Formula, Symmetry, System, Theory, Remark, Result
"amorphous Si3N4 film surface with NH2 and NH site densities of 4.3 and 4.3 nm⁻², respectively", -, "reaction Ru(tmm)(CO)3 → Ru(tmm)(CO)2* + CO (Ru(tmm)(CO)3 = tricarbonyl(trimethylenemethane)ruthenium), cell footprint 1.16 nm²", optB88-vdW//r2SCAN+rVV10, not checked against measurements; its edge-sharing tetrahedra may be unusually reactive; one patch of a glass that a learned potential made; the slab has a lower form, "ΔE_rxn (separated reactants → adsorbed products) 0.00 eV; ΔE, separated reactants → separated products 0.27 eV; product desorption energy 0.27 eV"
gas-phase dissociation AlMeEt⁺ → AlEt + CH3⁺, -, -, ωB97M-V//ωB97X-D3(BJ), not checked against measurements, D(0 K) 5.61 eV
amorphous Ga2O3, -, "O atom (bonded to 3 Ga at 1.81 to 1.88 Å), defect-free, quenched sample 2", r2SCAN with semicore states, such values missed their lab check; a learned potential made the glass, ¹⁷O QCC (C_Q) 5.14 MHz
wurtzite GaN with Fe on 8.33% of the cation sites, -, "stress-free, one quasi-random Ga44Fe4N48 cell", HSE06 hybrid DFT, not checked against measurements, unit-cell edge length a 3.190 Å; c 5.180 Å
"electron-induced cleavage of a free Y(OH)3 molecule into neutral Y(OH)2, the OH⁺ fragment ion and 2 outgoing electrons", -, -, PBE0-D3(BJ)//ωB97X-D3(BJ), not checked against measurements, thermochemical reaction threshold ΔE(0 K) 18.05 eV
wurtzite GaN with Sc on 8.33% of the cation sites, -, "(0001) film at -3% biaxial strain, one quasi-random Ga44Sc4N48 cell", r2SCAN+rVV10, -, crystal volume per cation-sublattice site 22.12 Å^3; c/a ratio 1.699; mean u parameter 0.3694; mean in-plane stress (tensile positive) -13.6 GPa
"a rearranged form of amorphous SiO2 with OH, after adsorbing 1.4 HF per nm²", -, 1.45 nm² cell, RPBE//r2SCAN+rVV10, "a rebuilt layer, which a real surface needn't reach; one patch of a glass that a learned potential made", "vacuum-level shift ΔE_vac from the unmodified surface, with the slab-interior potential as reference 0.23 eV"
4H-silicon carbide, "P63mc, #186", "Cl_C, at the 2b Wyckoff position with 4 Si nearest neighbours, average distance 1.88 Å", r2SCAN meta-GGA, this charge state isn't settled, QTAIM charge of the Cl atom with the defect in the +3 charge state -0.94 e; QTAIM charge of the Cl atom with the defect in the 0 charge state -0.88 e; QTAIM charge of the Cl atom with the defect in the -1 charge state -0.90 e
gas-phase reaction V(OtBu)4 → V(OH)(OtBu)3 + Me2C=CH2, -, -, transition-state theory on PBE0-D3(BJ)//ωB97M-V, not checked against measurements, log10 k_uni (s⁻¹) in the high-pressure limit at 200 °C -11.0; log10 k_uni (s⁻¹) in the high-pressure limit at 300 °C -6.6; log10 k_uni (s⁻¹) in the high-pressure limit at 400 °C -3.4
inward diffusion of O at the Ru/Si-terminated CsCl-type RuSi(110) surface, -, "1.4 O/nm², most stable site at depth ≤ 2.15 Å → most stable site at 2.15–4.3 Å depth", BEEF-vdW on rescaled rev-vdW-DF2 geometries, not checked against measurements, "energy barrier for the entire pathway, neglecting zero-point vibrational energy 0.76 eV"
gaseous Hf(OMe)4(CO)⁻, -, "doublet, anion of: carbonyltetramethoxohafnium", ωB97X-D3(BJ), -, Hirshfeld charge of the hafnium atom 0.70 e; least positive Hirshfeld partial charge on a methoxide ligand -0.34 e; maximum Hirshfeld charge among the OMe ligands -0.32 e; total Hirshfeld charge of the carbon monoxide ligand -0.36 e; Hirshfeld N_α − N_β for the Hf atom 0.20; lowest Hirshfeld spin population on any one OMe ligand 0.01
am-InGaZnO4, -, "In atom (bonded to 6 O; 2.30 Å from the defect) at an O vacancy (charge 0; the missing O was bonded to 1 In and 2 Ga; nearest metals Ga at 1.6 Å, Ga at 1.8 Å, In at 2.3 Å, Zn at 2.9 Å and Zn at 3.0 Å)", r2SCAN meta-GGA, not checked against measurements; a learned potential made the glass; with the core hole its sign may differ, "In 1s binding energy shift in the initial-state approximation, relative to the In mean in the pristine film 0.38 eV; In 1s binding energy shift in the initial-state approximation, relative to the same atom without the defect 0.35 eV"
an isolated pair of neutral Cs and La atoms, -, "lowest electronic state found, positive if the La end is positive", scalar-relativistic r2SCAN, -, μ(R = 2.4 Å) -2.00 D; μ(R = 2.6 Å) -3.19 D; μ(R = 2.8 Å) -3.60 D; μ(R = 3 Å) -4.34 D; μ(R = 3.25 Å) -6.18 D
O at the asymmetric 104° grain boundary (2 -3 5)/(-1 0 -1) in MnP-type NiSi, -, "minimum-energy arrangement found, solute density 3.16 atoms nm⁻²", r2SCAN meta-GGA, the solute changed the boundary's structure; may depend on the cell's size, shortest O–Si interatomic distance 1.64 Å; mean QTAIM charge of the O solute atoms -1.67 e; mean Voronoi volume V_Vor per O impurity atom 12.7 Å^3
wurtzite aluminum nitride, -, "H_N, q = -2, H relaxed off-site to a vacancy–interstitial-like geometry, no electron–phonon scattering, defect density 1e20 cm⁻³", r2SCAN + T-matrix and Boltzmann transport, this method missed its lab check on dopants that give free carriers; the defect's scattering is probably a little low; its structure depends on the supercell's size, mean defect-induced phonon scattering rate at 2 THz 0.93 ns⁻¹; mean defect-induced phonon scattering rate at 3 THz 7.7 ns⁻¹; mean defect-induced phonon scattering rate at 4 THz 76 ns⁻¹; mean defect-induced phonon scattering rate at 6 THz 74 ns⁻¹; mean defect-induced phonon scattering rate at 8 THz 110 ns⁻¹; mean defect-induced phonon scattering rate at 12 THz 170 ns⁻¹
Si–O bond cleavage in the silicon oxynitride cluster model Si(NHSiH3)2(OH)-OSiH3 by HF in aqueous solution, -, "explicit solvation by 3 further H2O, 1 mol dm⁻³ etchant, by an associative mechanism", LC-ωPBE-D3(BJ)/SMD//B3LYP-D4, this method missed its lab check, activation free energy at 25 °C (largest rise from the reactants or any earlier minimum) 55.0 kJ mol⁻¹; log10(k_Eyring/s⁻¹) per bond at 25 °C with 1 mol/L etchant 3.2
the reaction (CH3)3CNH* → (CH3)3CN* + H* on Mo/N-terminated β-Mo2N(001), -, -, RPBE//rev-vdW-DF2, -, E_a from the adsorbed reactant 1.02 eV
"the aqueous conversion of C7H5NO4 (singlet, protonated at carboxyl O ×2) to C7H5NO4 (singlet, protonated at carboxyl O and ring N)", -, "ligand, in any protonation state: dipicolinate", ωB97M-V/SMD//B3LYP-D4 with 12 explicit outer waters and a learned potential's vibrations, not checked against measurements; unsure by about 10 kJ/mol, "standard Gibbs energy change (ΔG°, 25 °C) 3.0 kJ mol⁻¹"
clean W(110), -, "reaction HfCp2Me2 → Hf(C5H5)2Me* + Me* (HfCp2Me2 = bis(cyclopentadienyl)dimethylhafnium) at a full inhibitor layer of trimethoxy(propyl)silane (bound by Si(nPr)(OMe)3 → SiC5H13O2* + CH2O* + ½ H2; 2.0 per nm²), less one molecule per cell,, A = 1.48 nm², P = 10 Pa", transition-state theory on rev-vdW-DF2//r2SCAN+rVV10, "not checked against measurements; from a constrained structure, not a true saddle; the reference layer relaxed to a lower form; the true top may be higher; with estimated vibrations", "Arrhenius activation energy for reaction from the adsorbed state (250 °C) 1.46 eV; log10 of the forward rate constant from the adsorbed state (s⁻¹) at 250 °C -0.9; common logarithm of the rate coefficient for the reverse process (per second) at 250 °C 6.5; log10(forward TOF / s⁻¹) at 250 °C, without the back reaction -1.3"
gas-phase reaction GeH3(NH2) → GeH3 + NH2, -, -, ωB97M-V//PBE0-D3(BJ), not checked against measurements, bond dissociation enthalpy (BDE) at 298 K 346.9 kJ mol⁻¹; Gibbs free energy of reaction at 298 K and 1 bar 303 kJ mol⁻¹; Gibbs free energy of reaction at 500 K and 1 bar 272 kJ mol⁻¹; Gibbs free energy of reaction at 700 K and 1 bar 242 kJ mol⁻¹
B-tantalum(V) oxide, -, "N_O, 8f site, 2-fold Ta coordination, ⟨d⟩ = 1.92 Å", HSE06 hybrid DFT, this charge state isn't settled, "shortest N–O bond length, q = +5 1.21 Å; Δr(N) from the lattice site, q = +5 1.82 Å; shortest N–O bond length, q = +2 1.34 Å; Δr(N) from the lattice site, q = +2 0.79 Å; shortest N–Ta bond length, q = -1 1.81 Å; Δr(N) from the lattice site, q = -1 0.09 Å"
"free-standing HfO2 slab (parent phase: polar orthorhombic Pca21, orientation: (011), cation layers: 8)", -, "polar axis along c, 2 H2O adsorbed on each surface per 37 Å² cell", one-shot HSE06 on r2SCAN+rVV10 orbitals and geometries, "the same calculation in r2SCAN+rVV10 missed its lab check; includes the effect of the field from its faces' net charge; rough, as the bare film leaves this phase", total-energy change on adsorption per H2O added to the pristine slab (negative if stabilizing) -1.093 eV
gaseous GaFI, -, name: fluoroiodogallium, ωB97X-D3(BJ), -, vibrational zero-point energy 0.063 eV
amorphous In-Ga oxide (In:Ga = 1:1), -, "O atom (bonded to 2 In and 1 Ga at 1.85 to 2.16 Å), defect-free, quenched sample 3", r2SCAN meta-GGA, such values missed their lab check; a learned potential made the glass, ¹⁷O QCC (C_Q) 3.93 MHz; η_Q 0.74
carbon–vanadium neutral-atom pair in isolation, -, "classical trajectories on the repulsive branch of the lowest potential curve found, at the stated c.m. energy", scalar-relativistic LDA, not checked against measurements, elastic momentum-transfer cross section Q_m at 100 eV 1.82 Å²; elastic momentum-transfer cross section Q_m at 300 eV 1.07 Å²; elastic momentum-transfer cross section Q_m at 1000 eV 0.476 Å²; elastic momentum-transfer cross section Q_m at 3000 eV 0.191 Å²
system of two uncharged O atoms in free space, -, "classical trajectories on the repulsive branch of the lowest potential curve found, at the stated c.m. energy", scalar-relativistic ωB97M-V, not checked against measurements; the basis may hold a barely bound electron too tightly, elastic momentum-transfer cross section Q_m at 100 eV 1.22 Å²; elastic momentum-transfer cross section Q_m at 300 eV 0.696 Å²; elastic momentum-transfer cross section Q_m at 1000 eV 0.295 Å²; elastic momentum-transfer cross section Q_m at 3000 eV 0.101 Å²
"H-covered Si0.75Ge0.25(001) 2×1 surface, epitaxially strained by −1.0% to match Si", -, "reaction SiH4(g) + H* → SiH3* + H2(g) (exchange with a surface group; the molecule's Si atom gives one of its own H atoms to the leaving group, and takes the surface's) at a surface Si atom, cell cross-section 2.36 nm² parallel to the surface", ωB97M-V//r2SCAN+rVV10 with a CCSD(T) cluster correction, not checked against measurements; one random arrangement of the alloy, "reactant adsorption energy (negative if bound) -0.26 eV; energy of reaction between isolated reactants and isolated products -0.14 eV; ΔE_rxn from the separated reactants to the adsorbed products, prior to desorption -0.18 eV; E_des of the gaseous product 0.03 eV"
transition state of the gas-phase ligand metathesis of TiBr4 with Al(C2H5)3 yielding Ti(C2H5)Br3 and Al(C2H5)2Br, -, elementary reaction 2 of 2 in the spin-singlet route, ωB97X-D3(BJ), -, aluminum–bromine distance for the bond that the reaction forms 2.32 Å; aluminum-bromine bond order from Mayer analysis for the bond that the reaction forms 0.89
ALD surface step H2O* + Cl* → HCl* + OH* on the Ni-terminated δ-Ni2Si(100) slab (b < a < c convention), -, -, harmonic transition-state theory on r2SCAN+rVV10//rev-vdW-DF2, the same calculation in rev-vdW-DF2 missed its lab check on barriers, "log10 of the reverse rate constant in s⁻¹ at 300 °C, per site at unit coverages 12.8"
"aqueous conversion of [Zr(C2O4)(H2O)6]²⁺ (dodecahedral, singlet, ligand bound by 2 carboxyl O) to [Zr(C2O4)(H2O)7]²⁺ (capped square antiprismatic, singlet, ligand bound by 2 carboxyl O)", -, "balanced by liquid water; ligand, in any protonation state: oxalate", ωB97M-V/SMD//B3LYP-D4 with no outer waters, not checked against measurements, "standard Gibbs energy change (ΔG°, 25 °C) 32.0 kJ mol⁻¹"
reaction Co(EtCp)2* + H* → Co(EtCp)* + EtCpH* on Si-terminated CoSi2(111), -, EtCpH: 1-ethylcyclopentadiene, optB88-vdW//rev-vdW-DF2, this method puts whole depositions too far uphill, reaction energy with each species adsorbed separately -1.16 eV
gas-phase reaction B(NMe2)2(OH) → B(NMe2)2 + OH, -, -, ωB97M(2)//PBE0-D3(BJ), not checked against measurements, bond dissociation enthalpy (BDE) at 298 K 590.6 kJ mol⁻¹